Computed values

Compound, Symmetry, System, Method, Remark, Result
Ge2 La2 Sc1, Immm, -, r2SCAN+SOC, -, cell volume per atom 26.5 Å³ per atom
WNi2, Immm, on the lattice of WPt2, WC, -, D(E) averaged from about 0.2 eV below to about 0.2 eV above E_F 0.817 states/eV per atom; mean carrier speed at the Fermi energy 3.367 10⁵ m/s
Mo1 O6 Ta3, R3, at the lattice parameters of V₃MoO₆, DFT-r2SCAN, -, lowest ω_opt(Γ) (< 0 if imaginary) -175.5 cm-1
LaTa2Ir2, Fmmm, -, OFR2, -, D(E) averaged from about 0.4 eV below to about 0.4 eV above E_F 0.601 states/eV per atom
Al1 Ba2 Zn3, Cm, -, DFT-PBEsol, -, bulk resistivity at room temperature 89.1 μΩ cm
Zr5Ru, Cmmm, on the lattice of Nb5Ru, DFT-r2SCAN, -, D(E) averaged from about 0.2 eV below to about 0.2 eV above E_F 0.917 states/eV per atom
Cd1 F6 Si1, R-3, -2% (10-10) biaxial strain, DFT-PBEsol, -, lowest ω_opt(Γ) (< 0 if imaginary) 114.1 cm-1
tetracobalt nitride, Pm-3m, -, optB86b-vdW, -, lowest ω_opt(Γ) (< 0 if imaginary) 100.3 cm-1
Au2 Sb2 Sn1, R-3m, -, DFT-HSE06, -, theoretical band-gap energy 0.00 eV
Ag1 C2 K1, P4/mmm, -1.5% (110) biaxial strain, DFT (LDA), -, cell volume per atom 21.4 Å³ per atom
black orthorhombic cesium lead triiodide, -, +1% (001) biaxial strain, DFT-PBEsol, -, theoretical band-gap energy 2.36 eV
Ag1 Ga2 Li1 Te4, I-4, "ε_[110] = +3.6%, uniaxial", DFT-PBEsol, -, lowest ω_opt(Γ) (< 0 if imaginary) 34.80 cm-1
ordered SnSe₁.₅S₀.₅, Fmm2, at the lattice parameters of Pb₂Se₃S, DFT-r2SCAN, without LO-TO splitting, highest Γ-point phonon frequency 355 cm-1
Bi1 O6 Ra2 Sc1, Fm-3m, -, DFT-HSE06, -, theoretical minimum vertical band gap 3.214 eV
Nowotny–Juza lithium zinc phosphide, -, "-3% (111) biaxial strain, out-of-plane dimension fixed", DFT-HSE06, -, theoretical minimum vertical band gap 2.721 eV
Hg1 Mg1 P4 Sn2, I-4, "ε_[001] = -1.6%, uniaxial", DFT-r2SCAN, -, theoretical minimum vertical band gap 0.927 eV
La2GeCN4F2, C2/m, -, DFT-HSE06, doubtful: it includes the strain energy of another functional's geometry, formation energy referenced to the Cmcm phases of LaCN₂F and LaGeN₂F 33.46 meV/atom
Ac1 Al1 Li2 S1 Se3, Cm, -, DFT-r2SCAN, -, static dielectric constant 12.7
Hg1 Li2 S3 Si1 Te1, Cm, -, DFT-HSE06, -, theoretical minimum vertical band gap 2.278 eV
Zr6Zn4InSn, I4/mmm, -, r2SCAN+D3(BJ), -, cell volume per atom 19.2 Å³ per atom
C1 Ge3 Si3 Ta1, Pmm2, -, GFN1-xTB (tight binding), -, cell volume per atom 19.3 Å³ per atom
CsNaPdH2, I4mm, -0.75% biaxial strain in the (001) plane, r2SCAN+D3(BJ)-ATM, -, cell volume per atom 21.6 Å³ per atom
Y2CN2O2, P-3m1, +6.75% shear strain between [11-20] and [1-100], SevenNet-l3i5 (machine-learned potential), -, energy relative to the unstrained structure 9.076 meV/atom; shear stress σ_s 2.986 GPa
YGaF6, Fm-3m, -2% biaxial strain in the (001) plane, DFT-PBEsol, -, cell volume per atom 16.1 Å³ per atom